Simulation summary

Crystal & Case & Functional & Remark & C_Q(¹¹⁵In) [MHz] & Quadrupolar asymmetry parameter η$_{Q}$ \\
\hline
amorphous In-Ga-Zn oxide (In:Ga:Zn = 3:1:1) & In atom (with a share of the trapped electrons; neighbours O at 2.16, 2.17, 2.28 and 2.33 Å; nearest metal In at 2.86 Å; 1.6 Å from the defect) at an O vacancy with one H 2.8 Å away (charge -1; as H on metal; the missing O was bonded to 3 In; the metals nearest to the vacant site are In at 1.6 Å, In at 1.8 Å, In at 2.3 Å, In at 3.2 Å and Ga at 3.6 Å) & r²SCAN & such values missed their lab check, which had only other elements; a learned potential made the glass; it may ionize in a larger cell; metals trap two of the electrons, and in HSE06 such forms are almost never as stable as charge +1; the sign means little, as η is near 1 & 161 & 0.87 \\